Calculated properties

| Crystal | Symmetry | Case | Method | Remark | E_surf [J m-2] |
|---|---|---|---|---|---|
| (1 1 0)-oriented YPtGa4 surface | Cmcm | 8.1 Å film | DFT (PBEsol) | - | 1.31 |
| (1 0 1)-oriented Y8Al surface | I4/mmm | 8.7 Å film | HSE06 hybrid DFT | doubtful: it includes the strain energy of another functional's geometry | 1.03 |
| (1 1 0)-oriented CuZn8 surface | I4/mmm | 11.4 Å film | PET-MAD-S 1.6 (machine-learned potential) | - | 1.07 |
| (11-20)-oriented ordered Hg0.75Zn0.25Se0.5Te0.5 surface | R3m | 8.8 Å film | HSE06 hybrid DFT | doubtful: it includes the strain energy of another functional's geometry | 0.08 |
| (11-20)-oriented BaSrPtGe surface | R3m | 11.0 Å film | DFT (PBEsol) | - | 0.65 |
| (1 1 0)-oriented Ca4PdAg surface | P4/mcc | 10.4 Å film | SevenNet-0 (machine-learned potential) | - | 0.33 |
| MgPd2Sb | Fm-3m | (110) surface, 4.6 Å film | HSE06 hybrid DFT | doubtful: it includes the strain energy of another functional's geometry | 0.77 |
| (11-20)-oriented Ta4ZnGaC2 surface | P-6m2 | 4.6 Å film | HISS+SOC | doubtful: it includes the strain energy of another functional's geometry | 2.87 |
| Mn3P | Cmcm | (001) surface, 8.6 Å film | DFT (PBEsol) | not the ground state; doubtful | 2.64 |
| (1 0 1)-oriented rubidium calcium chloride surface | P4/mbm | 4.4 Å film | HSE06 hybrid DFT | - | 0.16 |
| (1 0 0)-oriented BaAuSn3 surface | I4mm | 5.0 Å film | r2SCAN+SOC | doubtful: it includes the strain energy of another functional's geometry | 0.50 |
| (1 1 1)-oriented PuRh3 surface | Pm-3m | 6.8 Å film | LDA (VWN) | doubtful: it includes the strain energy of another functional's geometry | 2.31 |
| La2NSeF | C2/m | (110) surface, 15.1 Å film | DFT-LDA | doubtful: it includes the strain energy of another functional's geometry | 1.02 |
| (11-20)-oriented YSc2Pd4Zn surface | R-3m | 11.4 Å film | PET-OMAD-S (machine-learned potential) | - | 1.20 |
| ScHfTaO6 | P42nm | (100) surface, 9.6 Å film | DFT-LDA | doubtful: it includes the strain energy of another functional's geometry | 1.52 |
| (1 0 1)-oriented Zr5Fe4Rh surface | P4/mmm | 6.2 Å film | r2SCAN meta-GGA | doubtful: it includes the strain energy of another functional's geometry | 2.17 |
| (11-20)-oriented zinc oxide surface | R3m | 6.4 Å film | PET-MAD-S 1.6 (machine-learned potential) | - | 1.16 |
| Ba2In2O5 | C2/m | (001) surface, 17.8 Å film | DFT (PBEsol) | - | 0.99 |
| (1 1 0)-oriented Sc3HfCu2 surface | P4/mmm | 6.8 Å film | vdW-DF | doubtful: it includes the strain energy of another functional's geometry | 1.46 |
| (11-20)-oriented Nb3VN4 surface | P3m1 | 7.8 Å film | r2SCAN+SOC | doubtful: it includes the strain energy of another functional's geometry | 1.45 |
| (0 1 0)-oriented YWN3 surface | C2/m | 5.3 Å film | SevenNet-0 (machine-learned potential) | - | 1.02 |
| (0 1 0)-oriented ordered ZnSe0.5Te0.5 surface | Cm | 6.2 Å film | SG4 | doubtful: it includes the strain energy of another functional's geometry | 0.33 |
| (1 1 0)-oriented NiCuAl2 surface | Fm-3m | 6.2 Å film | DFT (PBEsol) | - | 1.51 |
| BaPt2Zn2 | I4/mmm | (100) surface, 4.3 Å film | HSE06 hybrid DFT | doubtful: it includes the strain energy of another functional's geometry | 0.89 |
| (1 1 0)-oriented KInSe surface | Cmcm | 11.8 Å film | DFT (PBEsol) | - | 0.50 |
| (1 1 0)-oriented Zr2VN2 surface | C2/m | 8.2 Å film | r2SCAN meta-GGA | - | 2.72 |
| (11-20)-oriented Ti2Ru4PtAl3 surface | R3m | 4.3 Å film | HSE12 | doubtful: it includes the strain energy of another functional's geometry | 2.73 |
| (1 1 0)-oriented half-Heusler NbCoGe surface | - | 14.0 Å film | r2SCAN meta-GGA | - | 2.66 |
| HfAuCuIn | F-43m | (110) surface, 4.6 Å film | PET-OMAD-S (machine-learned potential) | - | 1.18 |
| Co5PdNi6 | Cmmm | (010) surface, 5.2 Å film | r2SCAN meta-GGA | - | 2.53 |
| (0 1 0)-oriented Cs2BaI4 surface | C2/m | 10.2 Å film | r2SCAN meta-GGA | - | 0.20 |
| (10-10)-oriented CaNi2 surface | P63/mmc | 4.3 Å film | HSE03 | doubtful: it includes the strain energy of another functional's geometry | 0.52 |